Simulation summary

Formula, Symmetry, System, Theory, Remark, Result
SrBe3O4, P-62c, "Cl on O's site, site 2d at 2/3 1/3 0.25, in the growth that favours it most", r2SCAN with HSE06 band edges, -, formation energy with Fermi level at valence band top (charge +1) -1.61 eV
cadmium beryllium sulfide (CdBeS2), #33, interstitial sulfur, r2SCAN with HSE06 band edges, -, emission width at 300 K (hole capture at charge -2) 0.49 eV
ZrSiO4, #141, complex of a fluorine-for-oxygen substitution and a vacant silicon site, r2SCAN, F_O–v_Si can rearrange into a lower defect, transition level above valence band (0/-3) 1.77 eV
potassium aluminum arsenide (K3Al2As3), #11, manganese-for-aluminum substitution, HSE06, further charges may be stable, transition level above valence band (0/-1) 0.49 eV; transition level below conduction band (0/-1) 1.60 eV
monoclinic Ga2O3, -, complex of a zinc-for-gallium substitution and a lithium interstitial, HSE06, shallow levels aren't counted, highest stable charge 2 e; lowest stable charge 0 e
tetragonal PdS, -, "neutral vacant sulfur site, S-rich chemical potentials", r2SCAN, -, defect formation energy 2.8 eV
calcium vanadium oxide (Ca2V2O7), #2, "(110) surface plane, terminated by 2 O over Ca", r2SCAN, -, filled surface states above valence top 0.52 eV; tensile surface stress averaged over directions 0.3 N/m
copper aluminum sulfide (CuAlS2), #115, vacant aluminum site, r2SCAN with HSE06 band edges, further charges may be stable, unpaired electrons (charge 0) 1; unpaired electrons (charge -2) 1; unpaired electrons (charge -3) 0.00